Calculated properties

crystal; system; theory; remark; C_Q (e²qQ/h) of ⁶⁷Zn [MHz]
amorphous InGaZnO4 (cooled at 270 K/ps); "Zn atom (bonded to 6 O; 2.37 Å from the defect) at interstitial H (charge +1; as a hydroxyl; nearest metals Zn at 2.4 Å, Zn at 2.5 Å, Ga at 2.6 Å, In at 2.8 Å and Zn at 2.8 Å)"; LAK on r²SCAN geometries; "such values missed their lab check; a learned potential made the glass; includes a lasting rearrangement of the glass"; -15.9
amorphous In-Ga-Zn oxide (In:Ga:Zn = 1:1:4); Zn atom (bonded to 4 O at 1.91 to 2.04 Å) (the higher in coupling of 2 such), defect-free, quenched sample 3; HSE06 on r²SCAN geometries; "such values missed their lab check; a learned potential made the glass"; 20.0